Simulation summary

| compound | space group | method | atomic volume [Å^3/atom] |
|---|---|---|---|
| W₅Mo intermetallic | P4/mmm | DFT (PBEsol) | 16 |
| zirconium cobalt silicide (ZrCoSi) | Pnma | DFT (PBEsol) | 14 |